Computed values

formula, space group, system, functional, result
pyrite LiO2, -, at 5 GPa, PBEsol, density of states within about 0.4 eV of the Fermi level 1.126 states/eV per atom
LuTi3C3, "Cc, monoclinic", -, HSE06, density of states within about 0.4 eV of the Fermi level 0.441 states/eV per atom
Hf4TaSe8Te2, "P3m1, trigonal", -, SCAN, density of states within about 0.4 eV of the Fermi level 0.270 states/eV per atom
CePd2Al3In5, Cm, -, r2SCAN, density of states within about 0.4 eV of the Fermi level 0.382 states/eV per atom; spin polarisation near the Fermi level 33.01 %; largest spin moment on one atom 1.005 μB
Ba3Sr3Pb2SbGe3, "C2, monoclinic", -, r2SCAN, density of states within about 0.4 eV of the Fermi level 0.491 states/eV per atom; shear modulus (Hill average) 20.79 GPa; Young's modulus (Hill average) 51.27 GPa; Poisson's ratio (Hill average) 0.233; longitudinal speed of sound in a polycrystal 3.245 km/s; transverse speed of sound in a polycrystal 1.915 km/s
Sc6Bi2SbTe3, "C2/m, monoclinic", -, HSE06, density of states within about 0.4 eV of the Fermi level 0.460 states/eV per atom
Sc2Ti2Ni7Pd5, I-42m, "+3% biaxial strain in the (001) plane, other dimensions held", r2SCAN, "density of states within about 0.4 eV of the Fermi level 0.795 states/eV per atom; energy relative to the unstrained cell 26.18 meV/atom; mean in-plane stress, positive in tension 10.05 GPa"
Au12In3Sn, P4/mmm, -, optB88-vdW, density of states within about 0.4 eV of the Fermi level 0.347 states/eV per atom